Relaxed structures from a DFT study of these cases:
- an inhibitor layer of (dimethylamino)trimethylsilane (bound by SiMe3(NMe2) → SiC5H14N* + ½ H2) on bare Rh(111)
- a full inhibitor layer of (dimethylamino)trimethylsilane (bound by SiMe3(NMe2) → SiC5H14N* + ½ H2) on bare Rh(111)

They can include metastable forms and reference structures, such as a clean host or a free molecule. Learned potentials proposed many of the starting structures, and made any amorphous part.

A slab (C5H14NRh64Si, net moment 2 μB), relaxed in r2SCAN+rVV10 with the first 32 atoms held:
85
Lattice="10.7142 0 0 -5.3571 9.2788 0 0 0 25" pbc="T T F"
Rh 0 1.546 6
Rh 2.679 1.546 6
Rh 5.357 1.546 6
Rh 8.036 1.546 6
Rh -1.339 3.866 6
Rh 1.339 3.866 6
Rh 4.018 3.866 6
Rh 6.696 3.866 6
Rh -2.679 6.186 6
Rh 0 6.186 6
Rh 2.679 6.186 6
Rh 5.357 6.186 6
Rh -4.018 8.506 6
Rh -1.339 8.506 6
Rh 1.339 8.506 6
Rh 4.018 8.506 6
Rh 1.339 0.773 8.187
Rh 4.018 0.773 8.187
Rh 6.696 0.773 8.187
Rh 9.375 0.773 8.187
Rh 0 3.093 8.187
Rh 2.679 3.093 8.187
Rh 5.357 3.093 8.187
Rh 8.036 3.093 8.187
Rh -1.339 5.413 8.187
Rh 1.339 5.413 8.187
Rh 4.018 5.413 8.187
Rh 6.696 5.413 8.187
Rh -2.679 7.732 8.187
Rh 0 7.732 8.187
Rh 2.679 7.732 8.187
Rh 5.357 7.732 8.187
Rh 2.683 0.005 10.344
Rh 10.706 0.004 10.342
Rh 1.34 2.323 10.34
Rh 9.363 2.32 10.345
Rh -0.004 4.649 10.34
Rh 2.676 4.643 10.347
Rh 5.353 4.641 10.34
Rh 8.026 4.641 10.348
Rh -1.338 6.97 10.344
Rh 4.009 6.966 10.341
Rh 6.691 6.963 10.342
Rh 5.359 0.007 10.387
Rh 8.015 0.001 10.361
Rh 4.024 2.317 10.356
Rh 6.684 2.316 10.35
Rh 1.332 6.983 10.366
Rh -0.001 1.557 12.501
Rh 2.653 1.558 12.497
Rh 8.046 1.568 12.485
Rh -1.34 3.873 12.508
Rh 1.327 3.869 12.502
Rh 3.999 3.884 12.497
Rh 6.7 3.885 12.498
Rh -2.69 6.188 12.502
Rh -0.014 6.173 12.488
Rh 2.678 6.181 12.493
Rh 5.354 6.192 12.501
Rh -4.032 8.51 12.497
Rh -1.363 8.507 12.509
Rh 4.026 8.509 12.492
Rh 5.347 1.572 12.596
Rh 1.339 8.507 12.673
C 5.425 1.881 14.651
H -1.685 7.978 14.661
H 3.568 8.436 14.835
H 6.291 2.508 14.904
N 1.447 8.491 14.876
H 8.229 0.784 15.031
H 4.528 2.432 14.966
H 2.164 6.505 15.008
H 0.397 6.652 15.047
C 2.761 9.012 15.314
C 1.329 7.108 15.387
Si 5.473 0.275 15.55
H 3.037 0.012 15.649
C -1.482 8.594 15.555
H -1.515 7.906 16.406
H 2.873 8.913 16.4
H 1.363 7.096 16.485
C 5.893 0.586 17.357
H 6.749 1.251 17.481
H 5.031 1.077 17.818
H 0.724 8.949 17.924

A slab (C15H42N3Rh64Si3, net moment 4.5 μB), relaxed in r2SCAN+rVV10 with the first 32 atoms held:
127
Lattice="10.7142 0 0 -5.3571 9.2788 0 0 0 25" pbc="T T F"
Rh 0 1.546 6
Rh 2.679 1.546 6
Rh 5.357 1.546 6
Rh 8.036 1.546 6
Rh -1.339 3.866 6
Rh 1.339 3.866 6
Rh 4.018 3.866 6
Rh 6.696 3.866 6
Rh -2.679 6.186 6
Rh 0 6.186 6
Rh 2.679 6.186 6
Rh 5.357 6.186 6
Rh -4.018 8.506 6
Rh -1.339 8.506 6
Rh 1.339 8.506 6
Rh 4.018 8.506 6
Rh 1.339 0.773 8.187
Rh 4.018 0.773 8.187
Rh 6.696 0.773 8.187
Rh 9.375 0.773 8.187
Rh 0 3.093 8.187
Rh 2.679 3.093 8.187
Rh 5.357 3.093 8.187
Rh 8.036 3.093 8.187
Rh -1.339 5.413 8.187
Rh 1.339 5.413 8.187
Rh 4.018 5.413 8.187
Rh 6.696 5.413 8.187
Rh -2.679 7.732 8.187
Rh 0 7.732 8.187
Rh 2.679 7.732 8.187
Rh 5.357 7.732 8.187
Rh 2.666 0.007 10.344
Rh 4.002 2.321 10.335
Rh 9.375 2.317 10.336
Rh 2.665 4.638 10.349
Rh 5.346 4.646 10.333
Rh -2.675 4.652 10.335
Rh -4.015 6.964 10.347
Rh 1.334 6.964 10.331
Rh -0.009 9.274 10.324
Rh 8.033 0.004 10.365
Rh 10.7 -0.001 10.351
Rh 1.339 2.32 10.372
Rh 6.692 2.327 10.352
Rh 0.007 4.624 10.369
Rh -1.356 6.953 10.356
Rh 4.021 6.979 10.399
Rh 5.336 1.539 12.463
Rh -0.013 1.56 12.46
Rh -1.329 3.875 12.476
Rh 4.012 3.864 12.471
Rh 6.676 3.863 12.458
Rh -0.025 6.191 12.485
Rh 2.656 6.191 12.472
Rh 5.331 6.223 12.519
Rh -4.031 8.515 12.471
Rh -1.354 8.481 12.479
Rh 1.308 8.503 12.484
Rh 2.69 1.522 12.597
Rh 8.003 1.573 12.558
Rh 1.355 3.85 12.663
Rh -2.701 6.186 12.66
Rh 3.958 8.538 12.687
C 6.966 5.727 14.436
C 7.834 2.16 14.539
H 6.776 4.636 14.522
H 5.947 6.198 14.472
C 2.951 1.176 14.639
H 0.22 0.899 14.709
H 8.507 2.991 14.742
H 3.998 0.886 14.813
H 6.816 2.507 14.768
H 4.702 3.996 14.756
H 2.805 5.446 14.792
N 1.455 3.868 14.887
H -0.589 4.313 14.929
H 1.111 5.945 14.908
H -4.656 8.485 14.893
H 0.784 8.547 14.942
N 3.987 8.813 14.929
H 2.337 0.336 14.961
H -0.758 6.499 15.22
C 5.351 9.247 15.24
H -0.205 2.627 15.302
C 1.851 5.225 15.266
H 4.434 6.778 15.28
C 0.116 3.654 15.448
H 2.737 7.246 15.455
Si 8.104 0.691 15.596
Si 2.699 2.723 15.587
C 3.755 7.549 15.639
H -1.51 8.02 15.585
C 4.321 3.632 15.721
C 1.143 9.063 15.843
C -1.368 7.008 15.967
H 5.733 0.519 16.111
H 5.064 2.931 16.116
Si -2.985 6.12 16.137
H 0.144 0.098 16.317
H 4.261 4.481 16.403
H 1.945 5.333 16.36
H 0.098 3.893 16.519
H -2.135 3.789 16.558
H 3.912 7.669 16.718
H 1.193 8.336 16.657
H -0.821 7.066 16.912
C 7.941 4.504 17.066
H -2.814 8.856 17.147
H 6.978 4.01 17.22
N -3.967 7.095 17.218
C 8.692 1.124 17.338
H 9.56 1.784 17.37
C 2.162 2.45 17.371
H 1.237 1.883 17.472
H 5.319 5.606 17.634
H 7.878 1.645 17.849
H 8.925 0.232 17.927
H 2.947 1.89 17.887
H 2.037 3.397 17.905
C -3.398 8.268 17.852
H -2.342 4.704 18.052
C 5.828 6.436 18.123
H -4.198 8.912 18.237
H 5.06 7.14 18.468
H -2.749 8.02 18.71
H 6.326 6.038 19.023

A slab (Rh64, net moment 0.7 μB), relaxed in r2SCAN+rVV10 with the first 32 atoms held:
64
Lattice="10.7142 0 0 -5.3571 9.2788 0 0 0 25" pbc="T T F"
Rh 0 1.546 6
Rh 2.679 1.546 6
Rh 5.357 1.546 6
Rh 8.036 1.546 6
Rh -1.339 3.866 6
Rh 1.339 3.866 6
Rh 4.018 3.866 6
Rh 6.696 3.866 6
Rh -2.679 6.186 6
Rh 0 6.186 6
Rh 2.679 6.186 6
Rh 5.357 6.186 6
Rh -4.018 8.506 6
Rh -1.339 8.506 6
Rh 1.339 8.506 6
Rh 4.018 8.506 6
Rh 1.339 0.773 8.187
Rh 4.018 0.773 8.187
Rh 6.696 0.773 8.187
Rh 9.375 0.773 8.187
Rh 0 3.093 8.187
Rh 2.679 3.093 8.187
Rh 5.357 3.093 8.187
Rh 8.036 3.093 8.187
Rh -1.339 5.413 8.187
Rh 1.339 5.413 8.187
Rh 4.018 5.413 8.187
Rh 6.696 5.413 8.187
Rh -2.679 7.732 8.187
Rh 0 7.732 8.187
Rh 2.679 7.732 8.187
Rh 5.357 7.732 8.187
Rh 2.672 0.004 10.348
Rh 5.351 0.004 10.347
Rh 8.03 0.004 10.348
Rh 10.708 0.004 10.347
Rh 1.333 2.323 10.347
Rh 4.012 2.323 10.347
Rh 6.69 2.323 10.348
Rh 9.369 2.323 10.347
Rh -0.006 4.643 10.347
Rh 2.672 4.643 10.347
Rh 5.351 4.643 10.347
Rh 8.029 4.643 10.347
Rh -1.345 6.963 10.347
Rh 1.333 6.963 10.348
Rh 4.012 6.963 10.347
Rh 6.69 6.963 10.347
Rh -0.007 1.551 12.508
Rh 2.671 1.551 12.508
Rh 5.35 1.551 12.508
Rh 8.028 1.551 12.508
Rh -1.347 3.87 12.508
Rh 1.332 3.87 12.508
Rh 4.01 3.87 12.508
Rh 6.689 3.87 12.508
Rh -2.686 6.19 12.508
Rh -0.007 6.19 12.508
Rh 2.671 6.19 12.508
Rh 5.35 6.19 12.508
Rh -4.025 8.51 12.508
Rh -1.346 8.51 12.508
Rh 1.332 8.51 12.508
Rh 4.011 8.51 12.508

A slab (C5H14NRh64Si), relaxed in r2SCAN+rVV10 with the first 32 atoms held:
85
Lattice="10.7142 0 0 -5.3571 9.2788 0 0 0 25" pbc="T T F"
Rh 0 1.546 6
Rh 2.679 1.546 6
Rh 5.357 1.546 6
Rh 8.036 1.546 6
Rh -1.339 3.866 6
Rh 1.339 3.866 6
Rh 4.018 3.866 6
Rh 6.696 3.866 6
Rh -2.679 6.186 6
Rh 0 6.186 6
Rh 2.679 6.186 6
Rh 5.357 6.186 6
Rh -4.018 8.506 6
Rh -1.339 8.506 6
Rh 1.339 8.506 6
Rh 4.018 8.506 6
Rh 1.339 0.773 8.187
Rh 4.018 0.773 8.187
Rh 6.696 0.773 8.187
Rh 9.375 0.773 8.187
Rh 0 3.093 8.187
Rh 2.679 3.093 8.187
Rh 5.357 3.093 8.187
Rh 8.036 3.093 8.187
Rh -1.339 5.413 8.187
Rh 1.339 5.413 8.187
Rh 4.018 5.413 8.187
Rh 6.696 5.413 8.187
Rh -2.679 7.732 8.187
Rh 0 7.732 8.187
Rh 2.679 7.732 8.187
Rh 5.357 7.732 8.187
Rh -0.007 0.018 10.35
Rh 2.668 0.002 10.33
Rh 5.352 0.001 10.33
Rh 8.037 0.007 10.328
Rh 1.321 2.32 10.348
Rh 4.004 2.321 10.333
Rh 6.701 2.32 10.329
Rh 2.664 4.635 10.335
Rh 5.357 4.638 10.331
Rh -1.345 6.956 10.327
Rh 1.33 6.954 10.331
Rh 4.014 6.966 10.332
Rh 6.692 6.961 10.336
Rh -1.336 2.33 10.374
Rh -2.669 4.63 10.357
Rh -0.017 4.628 10.363
Rh 2.684 1.542 12.482
Rh 5.34 1.544 12.482
Rh 8.003 1.537 12.47
Rh 1.343 3.871 12.498
Rh 4.012 3.869 12.482
Rh 6.663 3.873 12.481
Rh -2.697 6.203 12.479
Rh -0.004 6.207 12.474
Rh 2.672 6.193 12.485
Rh 5.339 6.187 12.488
Rh -4.019 8.494 12.486
Rh -1.343 8.513 12.482
Rh 1.327 8.507 12.491
Rh 4 8.492 12.483
Rh -0.004 1.527 12.596
Rh -1.362 3.877 12.672
H 1.644 4.402 14.635
C -0.119 1.239 14.65
H 7.093 3.948 14.809
H 9.726 0.615 14.896
N -1.499 3.904 14.862
H 0.773 0.683 14.971
H 7.797 2.326 15.014
H -0.456 5.746 15.033
H -2.223 5.889 14.979
C 7.902 3.378 15.293
C -1.39 5.29 15.367
Si -0.167 2.848 15.543
C 1.429 3.811 15.543
H 2.266 3.119 15.668
H 7.783 3.48 16.379
H 1.45 4.524 16.374
H -1.434 5.306 16.465
C -0.588 2.547 17.351
H 9.278 1.872 17.478
H 0.278 2.072 17.82
H -0.792 3.465 17.91
